Calculated properties

At the r²SCAN level, Ca₆Pt₂N in P2₁/c shows a V/N of 25.7 Å³ per atom.
According to r²SCAN+U, Co₇SnB₁₆O₃₂ in C2 has a V/N of 8.2 Å³ per atom.
According to r²SCAN, GaSn₂Bi in I-42d has a V/N of 33.9 Å³ per atom.
At the r²SCAN level, Ni₃Zn₂₂ in C2/m shows a V/N of 13.6 Å³ per atom.
According to r²SCAN, Mn₄FeAl₅ in P4/m has a V/N of 13.7 Å³ per atom.
According to B3LYP, Zn15GeO16 in Cm has a V/N of 12.4 Å³ per atom.
At the HSE06+D3 level, chalcopyrite CuBSe₂ shows a V/N of 16.3 Å³ per atom.
According to r²SCAN+rVV10, Li₂Ag₅Cd₅ in P3m1 has a V/N of 17.8 Å³ per atom.
According to r²SCAN, Er3PdSn3 in C2/m has a V/N of 24.5 Å³ per atom.
According to r²SCAN, La₂Pd₁₅Ag₂ in R-3m has a V/N of 17.4 Å³ per atom.
According to r²SCAN, Na₃SiO₃(NH₂) in P-1 has a V/N of 10.7 Å³ per atom.
According to r²SCAN+rVV10, Ca₈Mn₁₅GeSb₁₆ in Cm has a V/N of 26.1 Å³ per atom.
According to r²SCAN+rVV10, Bi₃GaO₆ in Cmc2₁ has a V/N of 15.0 Å³ per atom.
According to r²SCAN, BaPdAs₂ in Cmcm has a V/N of 23.6 Å³ per atom.
According to HSE, La₁₂Ga₂₀O₄₇Se in P1 has a V/N of 12.9 Å³ per atom.
At the r²SCAN level, A15 Nb₃Al (nonmagnetic calculation) shows a V/N of 17.4 Å³ per atom.
According to r²SCAN, Hf₆ZrTi in P-6m2 has a V/N of 21.9 Å³ per atom.
At the r²SCAN level, SrCa₂CdO₄ in R-3m shows a V/N of 14.3 Å³ per atom.
According to r²SCAN, Ag₈In₃ in P2₁/m has a V/N of 18.5 Å³ per atom.
According to r²SCAN+rVV10, TaVB₄ in P6/mmm has a V/N of 8.4 Å³ per atom.
According to r²SCAN, Zr₃Rh in I-42m has a V/N of 20.6 Å³ per atom.
At the r²SCAN level, LaSbS₃ in P2₁2₁2₁ shows a V/N of 24.6 Å³ per atom.
At the r²SCAN+rVV10 level, Ba₃LaV₃O₁₂ in Cm shows a V/N of 15.2 Å³ per atom.
At the r²SCAN+rVV10 level, Al₂(CN₂)₃ in R-3c shows a V/N of 10.5 Å³ per atom.